DFT results

ZnCrAs2O7 in P21/c / r2SCAN+U shifted to the HSE06 gap / refractive index at 589 nm (nearly perpendicular to the bc plane) 1.86 / refractive index at 589 nm (at 6° from c) 1.87 / refractive index at 589 nm (along b) 1.90